Simulation summary

aqueous-phase [Bi(H$_{2}$O$_{2}$)(OH)(H$_{2}$O)$_{4}$]2+, distorted pentagonal pyramidal, singlet, ligand bound by 1 OH, protonated at O and coordinated O; ligand, in any protonation state: peroxide by B3LYP-D4/C-PCM with no outer waters => bond length from Bi to the ligand's OH 2.656 Å, bond length R(Bi–OH) 2.125 Å, shortest Bi–O(water) distance 2.447 Å, Bi–H2O bond length (max) 2.511 Å